With PBEsol on HSE06 geometries, we obtain for Ti on Al's site next to Zr on Al's site in wurtzite AlN (space group P63mc) (charge -1, spin 1/2, about Cs symmetry, nucleus: Zr with 5 N at 2.09 to 2.59 Å, part of the defect and with the most spin) (remark: the ground state is unsure) a net spin on the atom (in its Voronoi cell) of 0.285 electrons.

With DFT (r2SCAN), we obtain for Ru at the Σ3 (112)[1-10] symmetric tilt grain boundary in fcc Ir (substituting for Ir 3.7 Å from the boundary plane, one solute atom per 0.72 nm²) (remark: this method missed its lab check) a segregation energy from a substitutional site in bulk Ir (negative if bound) of 0.02 eV.

Calculations on a free-standing 2.97 nm thick (110) film of OsAl (space group Pm-3m) (14 atomic layers) with PBEsol + non-self-consistent spin-orbit coupling on rescaled r2SCAN geometries yield a density of states at the Fermi level of 0.680 states/(eV atom).

Calculations on substitutional Cd on the Sr site in Aurivillius-phase strontium bismuth tantalum oxide (space group Cmc2_1) with DD-RSH-CAM (remark: a further charge may be stable) yield an only stable charge of 0.00 e.

Calculations on a Ga atom (with a share of the trapped electrons; neighbours O at 1.84, 1.89 and 1.90 Å; nearest metal Ga at 2.50 Å; 1.58 Å from the defect) at an O vacancy with one H 2.2 Å away (charge -1; as H on metal; the missing O was bonded to 3 Ga; the metals nearest to the vacant site are Ga at 1.6 Å, Ga at 1.6 Å, Ga at 2.5 Å, Ga at 3.2 Å and Ga at 3.3 Å) in In-Ga-Zn oxide (amorphous, 1:3:2 metal atomic ratio) with DFT (r2SCAN) (remark: a learned potential made the glass; metals trap two of the electrons, and in HSE06 such forms are almost never as stable as charge +1) yield a gain of s electrons in the atom's sphere (relative to the same atom without the defect) of 0.06.

Calculations on an H atom (neighbours Zn at 1.73 Å (which has 3 O), In at 2.13 Å (5 O), In at 2.28 Å (4 O); nearest O at 2.69 and 2.83 Å) at an O vacancy holding one H (charge +1; as H on metal; the missing O was bonded to 2 In and 2 Zn; nearest metals Zn at 1.9 Å, In at 2.2 Å, In at 2.3 Å, Zn at 2.7 Å and In at 3.8 Å) in a-InZnO (In:Zn = 5:1) with HSE06 on r2SCAN geometries (remark: such values missed their lab check, which had only other elements; a learned potential made the glass) yield a quadrupole coupling C_Q of ²H of 0.033 MHz and a field-gradient asymmetry η of 0.63.

With transition-state theory on PBEsol with r2SCAN+rVV10's prefactor, we obtain for a single Al adatom on Ru(0001) under 3% of biaxial compression (remark: not checked against measurements; only a scale, as the barrier is under 3 kT) a rate per path of hopping in the easiest direction (250 °C) of 1.9e+11 s⁻¹ and a rate per path of hopping in the easiest direction (400 °C) of 3.6e+11 s⁻¹.

Calculations on the aqueous-phase reaction SiF3-Si(SiH3)(GeH3)2 + H2O (Si–Si cleavage, SiGe cluster model) (associative mechanism, in pure water, 3 extra water molecules treated explicitly) with B3LYP-D4/C-PCM (remark: this method missed its lab check) yield a Gibbs energy rise at 25 °C (between the two points that set ωB97M-V's barrier) of 95.6 kJ/mol.

With r2SCAN with semicore states, we obtain for an O atom (bonded to 1 In and 3 Zn at 1.98 to 2.19 Å) in In-Ga-Zn oxide (amorphous, 5:1:6 metal atomic ratio) (quenched, defect-free, sample ID 6) (remark: such values missed their lab check; a learned potential made the glass) a quadrupole coupling C_Q of ¹⁷O of 2.77 MHz.

Calculations on the reaction Na-O + NH3 → Na-NH2 + H-O of one molecule with one Na-O bond in Na2Si2O5 in the amorphous state (at a representative 2.28 Å Na–O bond, with the attacked Na coordinated by 5 O, and the leaving O by 1 Si and 3 Na at 86°, 99° and 134° to that bond) with r2SCAN+rVV10 (remark: a learned potential made the glass; other bonds change too; includes a lasting rearrangement of the glass) yield a zero-point correction to the energy of the molecule beside the bond before it reacts (relative to the free gas and the empty glass) of 0.12 eV, a zero-point correction to the transition-state energy (relative to the free gas and the empty glass) of 0.03 eV and a zero-point correction to the reaction energy (from the free gas and the empty glass) of 0.01 eV.

Calculations on V on W's site in amorphous WSi2 (mean over sites) with PBEsol on r2SCAN geometries (remark: not checked against measurements; a learned potential made the glass) yield a substitution energy (against bulk V and bulk W) of -0.70 eV.

Calculations on SiH3SiH2SiH2 adsorbed on silicon-terminated NbSi2(10-12) after deposition of 13.7 at./nm² of silicon (periodic surface cell of 1.53 square nanometres) with optB88-vdW//rev-vdW-DF2 (remark: the same calculation in rev-vdW-DF2 missed its lab check on clean surfaces; the layer has a lower arrangement that the search missed) yield a formation energy (against SiH4(g) and H2(g)) of -0.99 eV.

Calculations on C on Si's site next to Hf on Si's site in beta-Si3N4 (space group P63/m) (charge +1, spin 1/2, about C1 symmetry, nucleus: N with 2 Si at 1.73 Å, with the most spin) with hybrid DFT (HSE06) yield an isotropic ¹⁴N hyperfine coupling a of 24.3 MHz, an axial ¹⁴N hyperfine coupling b (A∥ = a + 2b) of 36.4 MHz, a quadrupole coupling eQVzz/h of ¹⁴N of 4.95 MHz, a field-gradient asymmetry η of 0.62, a net spin on the atom (in its Voronoi cell) of 0.760 electrons and a net s spin on the atom (in its PAW sphere) of 0.018 electrons.

Calculations on a defect pair of substitutional Ga on the Zn site and substitutional Ag on the Zn site in wurtzite zinc monoxide (space group P6_3mc) (charge +1, spin 1/2, about C1 symmetry, nucleus: Zn with 4 O at 1.96 to 1.99 Å, 3.08 Å from the atom with the most spin) with PBEsol on HSE06 geometries yield a quadrupole coupling eQVzz/h of ⁶⁷Zn of 6.78 MHz and a net spin on the atom (in its Voronoi cell) of 0.010 electrons.

With HISS, we obtain for a defect pair of a substitutional S atom and a substitutional S atom in c-elemental silicon (M_tot = 0 μ_B at q = +2, M_tot = 1 μ_B at q = +1) (remark: such barriers missed their lab check, and real ones can be far lower) a Marcus capture barrier (electron capture at charge +2) of 1.33 eV.

With r2SCAN+rVV10, we obtain for the band of the bend of OH bonded to Si (mixed with the Si-O stretch of OH bonded to Si; motion of the slab's own bonds; 5 modes per cell) at the reacting site after the step O-HfCl3* + Me2NNH2 → O-HfCl2(NHNMe2)* + HCl (earlier: HfCl4 binds at O-H and loses Cl as HCl) on α-cristobalite SiO2(101) with a single-silanol density of 4.9 nm⁻² (slab model with a cell area of 1.6 nm²) (remark: such values missed their lab check in r2SCAN+rVV10; the product may have lower forms) a harmonic wavenumber (intensity-weighted mean) of 859 cm-1.

With DD-RSH-CAM, we obtain for substitutional Na on the Al site in monoclinic ordered Sc0.125Al0.875N (space group Cm) (alloy with ordered site occupancy, 2a crystallographic site with 4 adjacent nitrogen atoms, 1.91 Å away on average) a transition level above valence band (0/-1) of 1.83 eV and a transition level below conduction band (0/-1) of 4.18 eV.

Calculations on the recoil ejection of Hf from the surface of HfO2(-111) (monoclinic), bare then modified, O ⟶ 2 F at 3.1 nm⁻² (outward normal recoil of Hf (4 Hf-O, 3 Hf-F surface bonds, depth 1.78 Å below the top atom), cell area 1.31 nm², 0 K) with DFT (r2SCAN) (remark: not checked against measurements) yield a frozen-atom removal energy (to take neutral Hf far away with every atom frozen) of 26.10 eV.

With r2SCAN ΔSCF on r2SCAN+rVV10 geometries, we obtain for an N atom (bonded to 2 C and Si, and to Cu of the surface) of intact adsorbed SiH3(NEt2) on adsorbate-free Cu(111) (adsorbed at an areal density of 1.14/nm²) (remark: its lab check passed, but had no case like this) a core-level N 1s binding energy (from the Fermi level, calibrated to one measured line) of 398.72 eV.

With hybrid DFT (HSE06), we obtain for near-interface oxygen vacancy in a-La2O3/a-HfO2 (interface 1, depth 1.3 Å into a-HfO2, CN(Hf) = 3, CN(La) = 1, Fermi energy at the a-La2O3 VBM, molecular O2 as reference) (remark: one site in one model; not checked against measurements) a formation energy (charge 0) of 6.42 eV and a formation energy (charge -1) of 10.62 eV.

Calculations on an In atom (bonded to 6 O; 3.76 Å from the defect) at an O vacancy (charge +2; the missing O was bonded to 1 In and 2 Ga; nearest metals Ga at 2.1 Å, In at 2.3 Å, Ga at 3.1 Å, Ga at 3.5 Å and In at 3.6 Å) in a-InGaO (In:Ga = 1:5) with DFT (r2SCAN) (remark: not checked against measurements; a learned potential made the glass; without the cell's charged background, about 0.2 eV higher per unit of positive charge; with the core hole its sign may differ) yield an initial-state In 1s binding-energy shift (relative to its element's mean in the defect-free film) of 0.63 eV and an initial-state In 1s binding-energy shift (relative to the same atom without the defect) of 0.46 eV.

Calculations on an O atom (bonded to 3 In and 1 Ga; 3.85 Å from the defect) at an O vacancy (charge 0; the missing O was bonded to 1 In and 2 Zn; nearest metals Zn at 1.6 Å, In at 1.6 Å, Zn at 1.9 Å, Ga at 3.4 Å and Ga at 3.6 Å) in In-Ga-Zn oxide (amorphous, 1:2:1 metal atomic ratio) with DFT (r2SCAN) (remark: such values missed their lab check; a learned potential made the glass) yield a quadrupole coupling C_Q of ¹⁷O of 2.54 MHz and a field-gradient asymmetry η of 0.55.

With hybrid DFT (HSE06), we obtain for interstitial O near the interface of Al2O3 on Ge(001) (1.5 Å into the Ge from interface 2, the lower (001) face of Ge against Al2O3, bonded to 2 Ge at charge 0, bonded to 1 Al + 2 Ge at charge -2) (remark: one site in one model) a net spin moment (charge state -1) of 1 μB, a length of the O atom's shortest bond, to Ge (charge state -1) of 1.822 Å, an intrinsic atomic orbital (IAO) charge of the O atom (charge state -1) of -0.81 e and a largest Hirshfeld spin of one atom, on Ge (charge state -1) of 0.36 μB.

With harmonic transition-state theory on optB88-vdW//rev-vdW-DF2, we obtain for the reaction TaH3(NH3)Cp2* → TaH3Cp2* + NH3* on N-terminated ε-TaN(10-11) (remark: the same calculation in rev-vdW-DF2 missed its lab check on barriers; an adsorbate's ring lies on the surface, and has nearly left its metal) a log10 of the forward rate constant in s⁻¹ (200 °C) of 6.8, a log10 of the forward rate constant in s⁻¹ (300 °C) of 7.9, a log10 of the forward rate constant in s⁻¹ (400 °C) of 8.7 and a log10 of the backward rate constant in s⁻¹ (300 °C, per site at unit coverages) of -7.3.

With ωB97M-V//ωB97X-D3(BJ) (ωB97X-V for some structures), we obtain for Mo(CH3)F5 + Al(CH3)3 → Mo(CH3)2F4 + Al(CH3)2F (gas-phase ligand exchange) (remark: not checked against measurements) an activation enthalpy at 298 K (from separated reactants, singlet path) of -39.6 kJ/mol.

Calculations on a defect pair of interstitial H and substitutional N on the As site in ZB gallium monoarsenide (charge 0, C3v symmetry, local vibrational mode: the 2nd highest of 4, a bend or wag of H across its bond to N, 2-fold degenerate) with HSE06 at r2SCAN's lattice yield a harmonic wavenumber (64-site cell, one k-point) of 979 cm-1.

Calculations on a Ga atom (with a share of the trapped electrons; neighbours O at 1.90, 1.94 and 1.99 Å; nearest metal Zn at 2.68 Å; 1.66 Å from the defect) at an O vacancy holding one H (charge -1; as H on metal; the missing O was bonded to 1 In, 1 Ga and 2 Zn; nearest metals Zn at 1.6 Å, Ga at 1.7 Å, Zn at 2.0 Å, In at 2.6 Å and Zn at 3.2 Å) in In-Ga-Zn oxide (amorphous, 4:2:3 metal atomic ratio) with LAK ΔSCF on r2SCAN geometries (remark: not checked against measurements; a learned potential made the glass; it may ionize in a larger cell; metals trap two of the electrons, and in HSE06 such forms are almost never as stable as charge +1; without the cell's charged background, about 0.2 eV higher per unit of positive charge) yield a core-level Ga 2p binding-energy shift (relative to its element's mean in the defect-free film) of -0.53 eV.

With r2SCAN+rVV10, we obtain for CoCp2 adsorbed on hydroxylated bixbyite In2O3(111), with 3.4 bridging OH per nm² (coverage 0.56 per nm², intact) (remark: the gap nearly closes, so it's sensitive to the cell and method) a net Bader charge on the adsorbate of 0.43 e, a vacuum level shift on adsorption of -0.92 eV and a magnitude of the adsorbate's Hirshfeld spin moment of 0.51 μB.

Calculations on the band of the C-H stretch of CH3 bonded to N (the lower in wavenumber of 2 such; one mode per cell) at the reacting site after the step Ge-H* + Hf(NEtMe)4 → Ge-NEtMe* + HfH(NEtMe)3 on 2×1-reconstructed (100) face of germanium with one hydrogen atom chemisorbed on every dimer atom (slab model with a cell area of 1.3 nm²) with DFT-PBEsol (remark: the product may have lower forms) yield a mean length of the stretching bonds of 1.114 Å.

With B3LYP-D4/C-PCM, we obtain for TS1 (aqueous Si–O cleavage by HF2⁻, Si(OH)2F-OSiH3 cluster model of SiO2) (2 further explicit waters, etchant at 1 mol/L, associative path; at this point: Si-F forms) a Si-O distance (bond to the leaving group) of 1.638 Å, a magnitude of the imaginary frequency of 145 cm-1, a Si-F distance (forming bond) of 2.170 Å and an angle between the forming bond and the bond to the leaving group of 82 degrees.

Calculations on a PKA on the W sublattice of tungsten(IV) sulfide (WS2) (2H stacking, CN = 6 (S), 150-atom cell, 0 K, cell parameters from r2SCAN+rVV10, launched in the [-1 0.5 0.5 0.29] direction, 24° off the nearest bond, miss distance 1.0 Å from the S atom 2.2 Å in front, one MD trajectory, 20.6 eV PKA) with DFT (r2SCAN) (remark: not checked against measurements) yield an energy stored in the relaxed damage of 9.57 eV.

With LAK on r2SCAN geometries, we obtain for the nearest metal to an H on metal at an O vacancy holding one H (charge +1) in amorphous In-Ga-Zn oxide (In:Ga:Zn = 1:4:1) (remark: such values missed their lab check; a learned potential made the glass) a size of the quadrupole coupling C_Q of ⁷¹Ga (mean over 21 sites where that is Ga) of 21.2 MHz, a size of the quadrupole coupling C_Q of ⁷¹Ga (lowest of 21 sites where that is Ga) of 11.0 MHz, a size of the quadrupole coupling C_Q of ⁷¹Ga (highest of 21 sites where that is Ga) of 28.3 MHz, a scatter (1σ) of the size of the quadrupole coupling C_Q of ⁷¹Ga (over 21 sites where that is Ga) of 5.0 MHz, a size of the quadrupole coupling C_Q of ⁷¹Ga (mean over the 14 sites where it's bonded to 3 O and 1 H) of 22.4 MHz and a size of the quadrupole coupling C_Q of ⁷¹Ga (mean over the 7 sites where it's bonded to 4 O and 1 H) of 18.7 MHz.